Within r2SCAN, Ca3Hg2In in P4/mmm, No. 123 is found to have an interband ε2 (0.5 eV) of 62, an interband ε2 (0.75 eV) of 25, an interband ε2 (1 eV) of 12, an interband ε2 (1.25 eV) of 10, an interband ε2 (1.5 eV) of 10 and an interband ε2 (2 eV) of 7.9.
Within r2SCAN, Ba2Cu6P5 in I4/mmm, No. 139 is found to have a width of hyperbolic range of 0.00 eV and a mean interband ε2 from 800 to 2500 nm of 18.
Within r2SCAN, Fe3Sn in Pmmn, No. 59 is found to have a resistivity times mean free path along worst axis of 16.4 ×10⁻¹⁶ Ω m² and a spin polarisation of current of 87 %.
Within r2SCAN, F5PtZn in C2/c, No. 15 is found to have an energy above hull of 133 meV/atom, a cohesive energy of 3.47 eV/atom, a density of 5.97 g/cm³ and a formation energy with spin-orbit coupling of -1.834 eV/atom.
Within r2SCAN, Ag7Pt3 in Amm2, No. 38 is found to have a resistivity times mean free path along worst axis of 20.1 ×10⁻¹⁶ Ω m².
Rh2SrZr in P4/mmm, No. 123 was studied in r2SCAN, where its unscreened plasma energy of free electrons equals 4.13 eV, its lowest plasmon equals 10.88 eV, its plasmonic quality −ε1/ε2 at 633 nm equals 0.11, its sunlight absorbed by an opaque piece equals 43 %, its daylight through a 10 nm film equals 34 % and its width of hyperbolic range equals 0.00 eV.
The 99Ru Mössbauer spectrum of MnPtRuV in Pmmm, No. 47 was studied in r2SCAN, where its isomer shift against Ru metal (Ru) equals -0.13 mm/s, its quadrupole coupling (Ru) equals -0.42 mm/s, its field gradient Vzz (Ru) equals -5.37 ×10²¹ V/m² and its field gradient's asymmetry (Ru) equals 0.58.
TiCl4·5H2O in C2/c was studied in r2SCAN+rVV10, where its electron effective mass equals 7.90 m_e.
Sc2IrSi in Amm2 was studied in r2SCAN, where its plasma frequency equals 3.79 eV, its rms Fermi velocity equals 4.22 ×10⁵ m/s, its resistivity times mean free path equals 15.4 ×10⁻¹⁶ Ω m², its lowest plasma frequency equals 2.39 eV, its highest plasma frequency equals 4.47 eV and its resistivity times mean free path along best axis equals 11.5 ×10⁻¹⁶ Ω m².
Within r2SCAN+rVV10, CuMn5Te8 in F-43m, No. 216 is found to have a mean Bader charge (Cu) of 0.24 e, a mean Bader charge (Mn) of 0.95 e and a mean Bader charge (Te) of -0.62 e.
Br6InKPb in P-31c, No. 163 was studied in r2SCAN+rVV10 shifted to the HSE06 gap, where its onset of direct absorption at 1 per μm equals 3.82 eV, its calculated onset above band gap equals 0.13 eV, its onset of direct absorption at 10 per μm equals 3.90 eV, its direct absorption at 589 nm equals 0.00 per μm and its efficiency of an ideal solar cell 0.5 μm thick by direct absorption equals 0.2 %.
Within r2SCAN, ZrCoGe in P4/nmm is found to have a volume of 16 Å³/atom.
Within r2SCAN+rVV10, Bi2SbSc4Te in P2/m, No. 10 is found to have a mean Bader basin volume (Sc) of 12.5 Å³, a mean Bader basin volume (Bi) of 39.9 Å³, a mean Bader basin volume (Sb) of 39.1 Å³ and a mean Bader basin volume (Te) of 38.5 Å³.
CuFrPuS3 in Cmcm, No. 63 was studied in HSE06, where its calculated band gap equals 1.2 eV.
F4O5Sr3Ti2 in I4/mmm, No. 139 was studied in r2SCAN, where its density equals 4.87 g/cm³.
Within r2SCAN shifted to the HSE06 gap, HSTb in P-6m2, No. 187 is found to have a refractive index at long wavelengths of 2.61, an electronic permittivity of 6.80, a refractive index at 589 nm of 2.76, a birefringence at long wavelengths of 0.037, a birefringence at 589 nm of 0.066 and an onset of direct absorption at 1 per μm of 3.04 eV.
Within r2SCAN+rVV10, Fr4O4Pt in I4/m, No. 87 is found to have a magnetisation of 0.10 T and a spin polarisation at Fermi level of -100 %.
Within r2SCAN, Sc2AuSi3 in Fmmm is found to have a states at the Fermi level per eV per atom of its element (Sc 3d) of 0.70, a states at the Fermi level per eV per atom of its element (Au 5d) of 0.068 and a states at the Fermi level per eV per atom of its element (Si 3p) of 0.085.
C8H14O4 in P1, No. 1 was studied in r2SCAN+rVV10, where its elastic constant (C44) equals 5.3 GPa, its elastic constant (C55) equals 5.9 GPa, its elastic constant (C66) equals 7.4 GPa, its elastic constant (C14) equals 0.5 GPa, its elastic constant (C15) equals 1.0 GPa and its elastic constant (C16) equals 0.4 GPa.
Within r2SCAN+rVV10, Ag2Hg2US6 in C2/m is found to have an electron mass (at 12° from c) of 39 m_e.
Ag2F14MgZr2 in C2/m, No. 12 was studied in r2SCAN, where its shear modulus equals 30.8 GPa, its Young's modulus equals 81.5 GPa, its Poisson ratio equals 0.32, its density equals 4.20 g/cm³, its hydrostatic bulk modulus equals 72.5 GPa and its universal anisotropy index equals 5.5.
Within r2SCAN+rVV10, C16H16BrNO5 in P21 is found to have a quadrupole coupling size (Br) of 537 MHz and a highest NQR line (Br) of 269 MHz.
SrBi3O4I3 in I4mm was studied in r2SCAN+rVV10, where its field gradient Vzz (Sr) equals -0.36 ×10²¹ V/m², its field gradient's asymmetry (Sr) equals 0.00, its quadrupole coupling size (Sr) equals 2.66 MHz and its highest NQR line (Sr) equals 0.444 MHz.
Within r2SCAN, AgAl11O17 in Ama2 is found to have an elastic constant (C44) of 105 GPa, an elastic constant (C55) of 30.9 GPa and an elastic constant (C66) of 30.2 GPa.